Simulation summary

a collision-limit estimate on ωB97M-V//PBE0-D3(BJ) predicts that the gas-phase reaction Zr(NHtBu)4 → Zr(NHtBu)3 + NHtBu (remark: not checked against measurements) has a log₁₀ of the upper-bound high-pressure-limit rate coefficient in s⁻¹ at 200 °C of -23.2, a log₁₀ of the upper-bound high-pressure-limit rate coefficient in s⁻¹ at 300 °C of -15.5 and a log₁₀ of the upper-bound high-pressure-limit rate coefficient in s⁻¹ at 400 °C of -10.1. a collision-limit estimate on ωB97M-V//PBE0-D3(BJ) predicts that the gas-phase reaction [Ca(OH)2]2 → 2 Ca(OH)2 (remark: not checked against measurements) has a log₁₀ of the upper-bound high-pressure-limit rate coefficient in s⁻¹ at 200 °C of -10.6, a log₁₀ of the upper-bound high-pressure-limit rate coefficient in s⁻¹ at 300 °C of -5.8 and a log₁₀ of the upper-bound high-pressure-limit rate coefficient in s⁻¹ at 400 °C of -2.4. a collision-limit estimate on PBE0-D3(BJ) predicts that the gas-phase reaction Sn(iPr)Cl3 → SnCl3 + iPr (remark: not checked against measurements) has a log₁₀ of the upper-bound high-pressure-limit rate coefficient in s⁻¹ at 200 °C of -7.5, a log₁₀ of the upper-bound high-pressure-limit rate coefficient in s⁻¹ at 300 °C of -2.7 and a log₁₀ of the upper-bound high-pressure-limit rate coefficient in s⁻¹ at 400 °C of 0.7. a collision-limit estimate on r2SCAN-D4//PBE0-D3(BJ) gives the gas-phase reaction BF3(thf) → BF3 + THF (thf: tetrahydrofuran) (remark: not checked against measurements) a log₁₀ of the upper-bound high-pressure-limit rate coefficient in s⁻¹ at 200 °C of 10.4, a log₁₀ of the upper-bound high-pressure-limit rate coefficient in s⁻¹ at 300 °C of 11.7 and a log₁₀ of the upper-bound high-pressure-limit rate coefficient in s⁻¹ at 400 °C of 12.7. a collision-limit estimate on ωB97M-V//PBE0-D3(BJ) predicts that the gas-phase reaction AsH2(iBu) → AsH2 + iBu (remark: not checked against measurements) has a log₁₀ of the upper-bound high-pressure-limit rate coefficient in s⁻¹ at 200 °C of -8.9, a log₁₀ of the upper-bound high-pressure-limit rate coefficient in s⁻¹ at 300 °C of -4.0 and a log₁₀ of the upper-bound high-pressure-limit rate coefficient in s⁻¹ at 400 °C of -0.6. a collision-limit estimate on r2SCAN-D4//PBE0-D3(BJ) gives the gas-phase reaction Ag(hfac)(OH2) → Ag(hfac) + H2O (hfac: hexafluoroacetylacetonato) (remark: not checked against measurements) a log₁₀ of the upper-bound high-pressure-limit rate coefficient in s⁻¹ at 200 °C of 9.1, a log₁₀ of the upper-bound high-pressure-limit rate coefficient in s⁻¹ at 300 °C of 10.4 and a log₁₀ of the upper-bound high-pressure-limit rate coefficient in s⁻¹ at 400 °C of 11.3. a collision-limit estimate on r2SCAN-D4//PBE0-D3(BJ) predicts that the gas-phase reaction InCl(OH)2 → InCl(OH) + OH (remark: not checked against measurements) has a log₁₀ of the upper-bound high-pressure-limit rate coefficient in s⁻¹ at 200 °C of -18.0, a log₁₀ of the upper-bound high-pressure-limit rate coefficient in s⁻¹ at 300 °C of -11.7 and a log₁₀ of the upper-bound high-pressure-limit rate coefficient in s⁻¹ at 400 °C of -7.3. a collision-limit estimate on ωB97M-V//PBE0-D3(BJ) gives the gas-phase reaction SnCl4(py) → SnCl4 + pyridine (py: pyridine) (remark: not checked against measurements) a log₁₀ of the upper-bound high-pressure-limit rate coefficient in s⁻¹ at 200 °C of 10.9, a log₁₀ of the upper-bound high-pressure-limit rate coefficient in s⁻¹ at 300 °C of 12.1 and a log₁₀ of the upper-bound high-pressure-limit rate coefficient in s⁻¹ at 400 °C of 13.0. a collision-limit estimate on r2SCAN-D4//PBE0-D3(BJ) gives the gas-phase reaction TeH(CF3) → TeH + CF3 (remark: not checked against measurements; spin-orbit coupling is treated only roughly) a log₁₀ of the upper-bound high-pressure-limit rate coefficient in s⁻¹ at 200 °C of -4.5, a log₁₀ of the upper-bound high-pressure-limit rate coefficient in s⁻¹ at 300 °C of -0.7 and a log₁₀ of the upper-bound high-pressure-limit rate coefficient in s⁻¹ at 400 °C of 1.9. a collision-limit estimate on ωB97M(2)//PBE0-D3(BJ) gives the gas-phase reaction SnMe3(acac) → SnMe3 + acac (acac: acetylacetonato) (remark: not checked against measurements) a log₁₀ of the upper-bound high-pressure-limit rate coefficient in s⁻¹ at 200 °C of -15.9, a log₁₀ of the upper-bound high-pressure-limit rate coefficient in s⁻¹ at 300 °C of -9.7 and a log₁₀ of the upper-bound high-pressure-limit rate coefficient in s⁻¹ at 400 °C of -5.3. a collision-limit estimate on CCSD(T)//PBE0-D3(BJ) gives the gas-phase reaction SiMe2 → SiMe + Me (remark: not checked against measurements) a log₁₀ of the upper-bound high-pressure-limit rate coefficient in s⁻¹ at 200 °C of -16.3, a log₁₀ of the upper-bound high-pressure-limit rate coefficient in s⁻¹ at 300 °C of -10.4 and a log₁₀ of the upper-bound high-pressure-limit rate coefficient in s⁻¹ at 400 °C of -6.3. a collision-limit estimate on ωB97M(2)//PBE0-D3(BJ) gives the gas-phase reaction [Sr(OMe)2]2 → 2 Sr(OMe)2 (remark: not checked against measurements) a log₁₀ of the upper-bound high-pressure-limit rate coefficient in s⁻¹ at 200 °C of -6.7, a log₁₀ of the upper-bound high-pressure-limit rate coefficient in s⁻¹ at 300 °C of -2.1 and a log₁₀ of the upper-bound high-pressure-limit rate coefficient in s⁻¹ at 400 °C of 1.2. a collision-limit estimate on ωB97M(2)//PBE0-D3(BJ) gives the gas-phase reaction Ru(iPrCp)2 → Ru(iPrCp) + iPrCp (remark: not checked against measurements; far from the other functionals) a log₁₀ of the upper-bound high-pressure-limit rate coefficient in s⁻¹ at 200 °C of -47.0, a log₁₀ of the upper-bound high-pressure-limit rate coefficient in s⁻¹ at 300 °C of -34.8 and a log₁₀ of the upper-bound high-pressure-limit rate coefficient in s⁻¹ at 400 °C of -26.2. a collision-limit estimate on ωB97M-V//PBE0-D3(BJ) predicts that the gas-phase reaction [Zn(vinyl)Cl]2 → 2 Zn(vinyl)Cl (remark: not checked against measurements) has a log₁₀ of the upper-bound high-pressure-limit rate coefficient in s⁻¹ at 200 °C of 10.0, a log₁₀ of the upper-bound high-pressure-limit rate coefficient in s⁻¹ at 300 °C of 11.5 and a log₁₀ of the upper-bound high-pressure-limit rate coefficient in s⁻¹ at 400 °C of 12.5. a collision-limit estimate on r2SCAN-D4//PBE0-D3(BJ) gives the gas-phase reaction La(SMe)3 → La(SMe)2 + SMe (remark: not checked against measurements) a log₁₀ of the upper-bound high-pressure-limit rate coefficient in s⁻¹ at 200 °C of -21.1, a log₁₀ of the upper-bound high-pressure-limit rate coefficient in s⁻¹ at 300 °C of -14.0 and a log₁₀ of the upper-bound high-pressure-limit rate coefficient in s⁻¹ at 400 °C of -9.0. a collision-limit estimate on ωB97M(2)//PBE0-D3(BJ) gives the gas-phase reaction SiMe3(NH2) → SiMe3 + NH2 (remark: not checked against measurements) a log₁₀ of the upper-bound high-pressure-limit rate coefficient in s⁻¹ at 200 °C of -32.6, a log₁₀ of the upper-bound high-pressure-limit rate coefficient in s⁻¹ at 300 °C of -23.8 and a log₁₀ of the upper-bound high-pressure-limit rate coefficient in s⁻¹ at 400 °C of -17.6. a collision-limit estimate on r2SCAN-D4//PBE0-D3(BJ) gives the gas-phase reaction Ta(OH)3 → Ta(OH)2 + OH (remark: not checked against measurements; a ground state's spin is unsure) a log₁₀ of the upper-bound high-pressure-limit rate coefficient in s⁻¹ at 200 °C of -38.4, a log₁₀ of the upper-bound high-pressure-limit rate coefficient in s⁻¹ at 300 °C of -28.8 and a log₁₀ of the upper-bound high-pressure-limit rate coefficient in s⁻¹ at 400 °C of -22.1. a collision-limit estimate on CCSD(T)//PBE0-D3(BJ) predicts that the gas-phase reaction HfCl3(OSiMe3) → HfCl3 + OSiMe3 (remark: not checked against measurements) has a log₁₀ of the upper-bound high-pressure-limit rate coefficient in s⁻¹ at 200 °C of -47.4, a log₁₀ of the upper-bound high-pressure-limit rate coefficient in s⁻¹ at 300 °C of -35.8 and a log₁₀ of the upper-bound high-pressure-limit rate coefficient in s⁻¹ at 400 °C of -27.6. a collision-limit estimate on ωB97M-V//PBE0-D3(BJ) gives the gas-phase reaction Ir(acac)3 → Ir(acac)2 + acac (acac: acetylacetonato) (remark: not checked against measurements) a log₁₀ of the upper-bound high-pressure-limit rate coefficient in s⁻¹ at 200 °C of -12.3, a log₁₀ of the upper-bound high-pressure-limit rate coefficient in s⁻¹ at 300 °C of -6.2 and a log₁₀ of the upper-bound high-pressure-limit rate coefficient in s⁻¹ at 400 °C of -2.0. a collision-limit estimate on PBE0-D3(BJ) predicts that the gas-phase reaction SiH2(py) → SiH2 + pyridine (py: pyridine) (remark: not checked against measurements) has a log₁₀ of the upper-bound high-pressure-limit rate coefficient in s⁻¹ at 200 °C of 1.5, a log₁₀ of the upper-bound high-pressure-limit rate coefficient in s⁻¹ at 300 °C of 4.3 and a log₁₀ of the upper-bound high-pressure-limit rate coefficient in s⁻¹ at 400 °C of 6.2. a collision-limit estimate on CCSD(T)//PBE0-D3(BJ) predicts that the gas-phase reaction LaHCl2 → LaCl2 + H (remark: not checked against measurements) has a log₁₀ of the upper-bound high-pressure-limit rate coefficient in s⁻¹ at 200 °C of -16.0, a log₁₀ of the upper-bound high-pressure-limit rate coefficient in s⁻¹ at 300 °C of -10.5 and a log₁₀ of the upper-bound high-pressure-limit rate coefficient in s⁻¹ at 400 °C of -6.6. a collision-limit estimate on ωB97M(2)//PBE0-D3(BJ) predicts that the gas-phase reaction CuCp(CO) → CuCp + CO (remark: not checked against measurements) has a log₁₀ of the upper-bound high-pressure-limit rate coefficient in s⁻¹ at 200 °C of -6.9, a log₁₀ of the upper-bound high-pressure-limit rate coefficient in s⁻¹ at 300 °C of -2.5 and a log₁₀ of the upper-bound high-pressure-limit rate coefficient in s⁻¹ at 400 °C of 0.5. a collision-limit estimate on PBE0-D3(BJ) predicts that the gas-phase reaction Sb(NMe2)3 → Sb(NMe2)2 + NMe2 (remark: not checked against measurements) has a log₁₀ of the upper-bound high-pressure-limit rate coefficient in s⁻¹ at 200 °C of -3.7, a log₁₀ of the upper-bound high-pressure-limit rate coefficient in s⁻¹ at 300 °C of 0.5 and a log₁₀ of the upper-bound high-pressure-limit rate coefficient in s⁻¹ at 400 °C of 3.4. a collision-limit estimate on CCSD(T)//PBE0-D3(BJ) gives the gas-phase reaction Ge(iPrCp)2 → Ge(iPrCp) + iPrCp (remark: not checked against measurements) a log₁₀ of the upper-bound high-pressure-limit rate coefficient in s⁻¹ at 200 °C of -8.7, a log₁₀ of the upper-bound high-pressure-limit rate coefficient in s⁻¹ at 300 °C of -3.4 and a log₁₀ of the upper-bound high-pressure-limit rate coefficient in s⁻¹ at 400 °C of 0.3.